Calculations on La3Ga5HfO14 (space group P321) with Boltzmann equation in r2SCAN yield a share of the lattice thermal conductivity that is tunnelling between modes at 300 K by the Boltzmann equation in r2SCAN of 38.63 %, a ratio of the best direction's lattice thermal conductivity to the worst's at 300 K by the Boltzmann equation in r2SCAN of 1.41, a lattice thermal conductivity in its worst direction at 300 K by the Boltzmann equation in r2SCAN of 1.22 W/(m K), a mean width of the phonons, as a share of their frequency, at 300 K by the Boltzmann equation in r2SCAN of 3.68 % and a mean lattice thermal conductivity in r2SCAN at 300 K of 1.39 W/(m K).
With r²SCAN, we obtain for Tb2O2Se (space group P-3m1) a bulk modulus of 121 GPa.